Compound  Symmetry  Case  Theory  Quadrupole coupling eQVzz/h of ⁷³Ge [MHz]  Net spin on the atom (in its Voronoi cell) [electrons]
rutile GeO2  P42/mnm  Cr on Ge's site, charge -1, spin 3/2, about D2h symmetry, nucleus: Ge with 6 O at 1.86 to 1.94 Å, 3.41 Å from the atom with the most spin, mean of 4 alike  r²SCAN on HSE06 geometries  11.1  0.003